{"compound": "CdZnTe2", "space_group": "R3m", "system": "+2% biaxial strain in the (0001) plane", "method": "LDA", "electron effective mass [mₑ]": 0.07}
{"compound": "ScBi₂GaO₆", "space_group": "R3̄", "method": "r2SCAN", "remark": "doubtful", "electron effective mass [mₑ]": 0.54}
{"compound": "BaSrHfZrO₆", "space_group": "R3̄m", "system": "[11̄00] axis strained uniaxially by +2%", "method": "PBEsol", "electron effective mass [mₑ]": 0.48}
{"compound": "KMgAs", "space_group": "P4/nmm", "method": "PBEsol", "electron effective mass [mₑ]": 0.14}
{"compound": "PbSiC₂", "space_group": "P4̄m2", "method": "PBE", "remark": "doubtful", "electron effective mass [mₑ]": 0.16}
{"compound": "MoWS4", "system": "sheet, +4.5% uniaxial strain in its plane, at right angles to a shortest lattice vector, other dimensions held", "method": "LAK", "electron effective mass [mₑ]": 0.36}
{"compound": "AgLaTa₂O₇", "space_group": "P4/mmm", "method": "PBEsol", "electron effective mass [mₑ]": 0.59}
{"compound": "Ga₃Al₃AsP₅", "space_group": "P1", "system": "P = 2 GPa", "method": "PBE", "electron effective mass [mₑ]": 0.42}
{"compound": "ε-gallium telluride", "space_group": "P6̄m2", "method": "PBE+D3", "remark": "doubtful", "electron effective mass [mₑ]": 0.35}
{"compound": "Ga₂Si₂O₇", "space_group": "C2/c", "method": "PBEsol", "electron effective mass [mₑ]": 0.39}
{"compound": "Li₂HfMoO₆", "space_group": "C2", "method": "PW91", "electron effective mass [mₑ]": 4.15}
{"compound": "Al₄S₃Se₃", "space_group": "P2/m", "system": "[100] axis strained uniaxially by -1.5%", "method": "PBE+D3(BJ)", "electron effective mass [mₑ]": 0.30}
{"compound": "AsAlO3", "space_group": "R3m", "system": "at 1.5 GPa", "method": "PW91", "electron effective mass [mₑ]": 0.74}
{"compound": "InAlO3", "space_group": "R32", "system": "+0.75% uniaxial strain along [0001]", "method": "optB88-vdW", "electron effective mass [mₑ]": 0.25}
{"compound": "PbSc₂B₂O₇", "space_group": "R32", "method": "r2SCAN", "remark": "doubtful", "electron effective mass [mₑ]": 1.98}
{"compound": "Y3TaO7", "space_group": "C2221", "system": "+3% biaxial strain in the (001) plane", "method": "PBEsol", "electron effective mass [mₑ]": 1.16}